Calculated properties

crystal  symmetry  case  functional  remark  result
monoclinic gallia  -  oxygen divacancy (VO–VO)  DFT (r2SCAN)  v_O–v_O(+4) is lower with its parts further apart  transition level above valence band (+4/+2) 0.97 eV
magnesium orthovanadate  Cmce  hole-type charge carriers  HSE06 + spin-orbit coupling  -  highest power factor over relaxation time (600 K) 13 ×10¹⁰ W/(m K² s); highest power factor over relaxation time (900 K) 15 ×10¹⁰ W/(m K² s)
Ag7Au3Sn  P3m1  197Au Mössbauer spectrum  DFT (r2SCAN)  -  quadrupole splitting (Au) 1.34 mm/s; field gradient Vzz (Au) 11.3 ×10²¹ V/m²; field gradient's asymmetry (Au) 0.85
Cd2GeAs4 (001) (Pnma) grown on strontium peroxide (001) (I4/mmm)  -  -  r2SCAN+rVV10 with HSE06 band edges  -  valence offset (film less substrate) 2.00 eV; conduction offset (film less substrate) -1.97 eV
Y3Si5–AlGaN2 (0001) interface  -  -  DFT (r2SCAN)  -  interface energy 0.28 J/m²
BaNiS3Ta  P21/m  -  DFT (r2SCAN)  -  electrons per atom (filled shells, Ba 5p) 6.0; band centre from the valence band top (filled shells, Ba 5p) -13.91 eV; electrons per atom (filled shells, Ni 3d) 8.9; band centre from the valence band top (filled shells, Ni 3d) -1.86 eV; electrons per atom (filled shells, Ta 5d) 3.9; electrons per atom (filled shells, S 3p) 4.8
ferrous iodide  C2/m  -  r2SCAN+U+rVV10 shifted to the HSE06 gap  -  refractive index at long wavelengths 2.24; electronic permittivity 5.02; refractive index at 589 nm 2.35; birefringence at long wavelengths 0.138; birefringence at 589 nm 0.183; Abbe number 14
Co2Ti3V  P4/mmm  -  DFT (r2SCAN)  -  Curie Weiss temperature -83 K
Ir2Sc2Zn  C2/c  193Ir Mössbauer spectrum  DFT (r2SCAN)  -  quadrupole splitting (Ir) -6.23 mm/s; field gradient Vzz (Ir) -39.0 ×10²¹ V/m²; field gradient's asymmetry (Ir) 0.46
Ba3TiSn2O9  P-3m1  electrons  HSE06 + spin-orbit coupling  -  highest power factor over relaxation time (300 K) 4.6 ×10¹⁰ W/(m K² s)
NaZn(CO3)(OH)  Pc  -  DFT (r2SCAN)  -  rms displacement along one axis at 298 K (Na) 0.137 Å; rms displacement along one axis at 298 K (Zn) 0.108 Å; rms displacement along one axis at 298 K (H) 0.156 Å; rms displacement along one axis at 298 K (C) 0.103 Å; rms displacement along one axis at 298 K (O) 0.119 Å
Br8ClNb2  P-1  -  hybrid DFT (HSE06)  -  computed band gap 0.67 eV